Simulation summary

With rMS-RPBEl, we obtain for L10 VIr (space group P4/mmm) a near-Fermi-level density of states (DOS, window half-width ≈ 0.2 eV) of 1.037 states/eV per atom and a ⟨v_F⟩ of 4.576 10⁵ m/s.